DFT results

When Si: silicon with 4 Si added, in charge state +2, structure 7d0ed7 is calculated with DFT-r2SCAN, the energy relative to the starting structure is -0.81 eV.